DFT results

1. (1 0 0)-oriented HfRh3B surface (No. 221), outermost layer HfRh, subsurface Rh2B: r2SCAN work function 4.29 eV
2. Sc2N (R-3m), (0001) surface, ending in Sc over N: r2SCAN work function 3.71 eV
3. (01-12)-oriented Sc4Ir3Zn surface (No. 166), outermost layer a half layer of IrZn, subsurface 2 Sc: r2SCAN work function 3.49 eV
4. ScCo6Al5 (Cmmm), (010) surface, ending in ScCo2Al over Co2Al2: r2SCAN work function 4.06 eV